The etch step (*Si)3Si• + C2F6(g) → (*Si)3SiF + CF3(CF2)(g) (the dangling bond taking F from C2F6) on Si(111) with one F bonded to every outermost Si atom (surface area of 1.15 nm² per cell) was studied in RPBE//r²SCAN+rVV10 (remark: not checked against measurements), where its adsorption energy before reaction (negative if bound) equals 0.18 eV, its reaction energy (from the separated reactants to the separated products) equals -0.38 eV, its reaction energy (from the separated reactants to the adsorbed products, before desorption) equals -0.23 eV and its desorption energy of the gaseous product equals -0.15 eV.
Within RPBE//r²SCAN+rVV10, the etch step (*Si)2(*SiH)GeH + Cl2(g) → (*Si)2GeHCl + *SiHCl (Cl2 breaking the Ge-Si dimer bond) on Si$_{0.5}$Ge$_{0.5}$(100)(2×1) with one H per dimer atom (starting geometry around one Ge atom: Ge-H bond of 1.54 Å, Ge-Si bonds of 2.40, 2.41 and 2.44 Å, in a cell of 1.22 nm²) (remark: not checked against measurements; one random arrangement of the alloy) is found to have an adsorption energy before reaction (negative if bound) of 0.09 eV, a reaction energy (from the separated reactants to the product) of -2.33 eV and a reaction energy (from the separated reactants to the product, at the best site found) of -2.51 eV.
Within HSE06-D3(BJ)//r²SCAN+rVV10, the reaction O-TaCl4* + GeH4 → O-TaHCl3* + GeH3Cl (ligand swap with a co-reactant; following O-H* + TaCl5 → O-TaCl4* + HCl; the grafted Ta is bonded to one O and one OH of the surface) on α-cristobalite SiO$_{2}$(101) terminated by 4.9 non-geminal single silanol groups per nm² (A = 1.63 nm² per surface cell) (remark: not checked against measurements) is found to have an adsorption energy before reaction (negative if bound) of -0.37 eV, a reaction energy (from the separated reactants to the separated products) of 0.75 eV, a reaction energy (from the separated reactants to the separated products, at the best site found) of 0.64 eV, a reaction energy (from the separated reactants to the adsorbed products, before desorption) of 0.29 eV and a desorption energy of the gaseous product of 0.46 eV.
The reaction H2O(g) → OH* + H* (dissociative adsorption) at the two atoms of one dimer (bare As and bare As) on clean GaAs(001)-c(4×4)β (the dimer is the middle one of its block, 1.28 nm² cell) was studied in RPBE//r²SCAN+rVV10 (remark: not checked against measurements), where its adsorption energy before reaction (negative if bound) equals 0.02 eV and its reaction energy (from the separated reactants to the product) equals 1.62 eV.
Within HSE06-D3(BJ)//r²SCAN+rVV10, the reaction AsH3(g) → AsH2* + H* (dissociative adsorption) at the two atoms of one dimer (bare Si and bare Si) on clean Si(001)-2×1 having a lone tin atom in the subsurface position just under the site (A = 2.36 nm² per surface cell) (remark: not checked against measurements; the adsorbed state is at another site) is found to have an adsorption energy before reaction (negative if bound) of -1.21 eV.
Within rev-vdW-DF2//r²SCAN+rVV10, the reaction H(g) + Cl* → HCl(g) (abstraction by a radical) at a surface Si atom at a step's edge on otherwise hydrogen-covered (000$\bar{1}$) face of 4H-SiC with bilayer steps (H on an adjacent Si, 2.62 nm² surface cell) (remark: not checked against measurements) is found to have an adsorption energy before reaction (negative if bound) of -0.10 eV, a reaction energy (from the separated reactants to the separated products) of 0.08 eV, a reaction energy (from the separated reactants to the adsorbed products, before desorption) of -0.09 eV and a desorption energy of the gaseous product of 0.18 eV.
Within HSE06-D3(BJ)//r²SCAN+rVV10, the etch step *Al + *OH + HF(g) → *Al-F + H2O(g) (HF turning OH into H2O) on hydroxylated α-Al2O3(0001), with 15.3 bridging OH per nm² (1.37 nm² cell) (remark: not checked against measurements) is found to have an adsorption energy before reaction (negative if bound) of -0.89 eV, a reaction energy (from the separated reactants to the separated products) of -0.61 eV, a reaction energy (from the separated reactants to the separated products, at the best site found) of -0.66 eV, a reaction energy (from the separated reactants to the adsorbed products, before desorption) of -1.16 eV and a desorption energy of the gaseous product of 0.55 eV.
Within rev-vdW-DF2//r²SCAN+rVV10, the reaction O-H* + TiCl4 → O-TiCl3* + HCl (first ligand exchange) on hydroxylated wurtzite ZnO(10-10), with 3.0 terminal OH, 3.0 bridging OH and 3.0 H2O per nm² (A = 1.34 nm² per surface cell) (remark: not checked against measurements; other bonds change too) is found to have an adsorption energy before reaction (negative if bound) of -1.17 eV, a reaction energy (from the separated reactants to the separated products) of -0.64 eV, a reaction energy (from the separated reactants to the adsorbed products, before desorption) of -1.04 eV and a desorption energy of the gaseous product of 0.40 eV.
The reaction SiCl4(g) → SiCl3* + Cl* (dissociative adsorption) at two bonded surface atoms (bare Ge and bare Ge) on H-terminated Ge(110) except at the reaction site (A = 1.36 nm² per surface cell) was studied in HSE06-D3(BJ)//r²SCAN+rVV10 with a ωB97M-V cluster correction (remark: not checked against measurements), where its adsorption energy before reaction (negative if bound) equals -0.49 eV and its reaction energy (from the separated reactants to the product) equals -1.66 eV.
Within rev-vdW-DF2//r²SCAN+rVV10, the reaction O-GaEt2* + H2O → O-GaEt(OH)* + C2H6 (co-reactant's ligand exchange; following O-H* + GaEt3 → O-GaEt2* + C2H6; the grafted Ga is bonded to two O of the surface) on amorphous InGaZnO$_{4}$ with an areal OH density of 6.9 groups/nm² (A = 1.16 nm² per surface cell) (remark: not checked against measurements; one patch of a glass that a learned potential made; other bonds change too) is found to have an adsorption energy before reaction (negative if bound) of -0.73 eV.
Within r²SCAN+rVV10, the reaction O-Zr(NEtMe)3* + H2O → O-Zr(NEtMe)2(OH)* + HNEtMe (co-reactant's ligand exchange; following O-H* + Zr(NEtMe)4 → O-Zr(NEtMe)3* + HNEtMe; the grafted Zr is bonded to two O of the surface) on hydroxylated monoclinic ZrO2(-111), with 4.5 bridging OH per nm² (1.33 nm² cell) (remark: not checked against measurements) is found to have an adsorption energy before reaction (negative if bound) of -1.21 eV, a reaction energy (from the separated reactants to the separated products) of -0.71 eV, a reaction energy (from the separated reactants to the separated products, at the best site found) of -0.86 eV, a reaction energy (from the separated reactants to the adsorbed products, before desorption) of -0.91 eV and a desorption energy of the gaseous product of 0.20 eV.
Within rev-vdW-DF2//r²SCAN+rVV10, the reaction O-H* + AlMe3 → O-AlMe2* + CH4 (first ligand exchange) on hydroxylated monoclinic-phase HfO$_{2}$ ($\bar{1}$11), OH site density 2.3 per nm² terminal plus 2.3 per nm² bridging (A = 1.31 nm² per surface cell) (remark: not checked against measurements) is found to have an adsorption energy before reaction (negative if bound) of -1.66 eV, a reaction energy (from the separated reactants to the separated products) of -2.81 eV, a reaction energy (from the separated reactants to the separated products, at the best site found) of -3.06 eV, a reaction energy (from the separated reactants to the adsorbed products, before desorption) of -2.90 eV and a desorption energy of the gaseous product of 0.09 eV.
The etch step (*N)2SiF2 + NH3(g) → (*N)SiF2(NH2) + *NH (NH3 breaking the Si-N back bond; once the site has reacted with 1 HF; the site also has a dative bond to *NH2) on β-Si3N4(0001) with 6.0 NH2 and 6.0 NH per nm² (1.50 nm² cell) was studied in HSE06-D3(BJ)//r²SCAN+rVV10 (remark: not checked against measurements), where its adsorption energy before reaction (negative if bound) equals -0.43 eV.
The reaction BH3(g) → BH2* + H* (dissociative adsorption; BH2 goes to the Sn atom and H to the Ge atom) at the two atoms of one dimer (bare Ge and bare Sn) on Ge(001)-(2×1) with all other surface sites capped by H (A = 2.56 nm² per surface cell) was studied in HSE06-D3(BJ)//r²SCAN+rVV10 with a ωB97M-V cluster correction (remark: not checked against measurements), where its adsorption energy before reaction (negative if bound) equals -1.08 eV and its reaction energy (from the separated reactants to the product) equals -1.32 eV.
Within rev-vdW-DF2//r²SCAN+rVV10, the etch step SF6(g) → 2 F (each on 1 Al) + SF4 (on 1 Ni), where the SF4 is held only through its F, with no bond from its S to the surface (SF6 breaking its S-F bond) on NiAl(110) at zero adsorbate coverage (surface area of 0.92 nm² per cell) (remark: not checked against measurements) is found to have an adsorption energy before reaction (negative if bound) of -0.17 eV and a reaction energy (from the separated reactants to the product) of -3.66 eV.
The reaction SiH4(g) → SiH3* + H* (dissociative adsorption; SiH3 goes to the Ga adatom and H to the Ga rest atom) at an adatom and the nearest rest atom (bare Ga and bare Ga) on clean GaN(0001)-(2×2) with Ga adatoms (A = 1.05 nm² per surface cell) was studied in r²SCAN+rVV10 (remark: not checked against measurements), where its adsorption energy before reaction (negative if bound) equals -0.57 eV and its reaction energy (from the separated reactants to the product, at the best site found) equals -1.50 eV.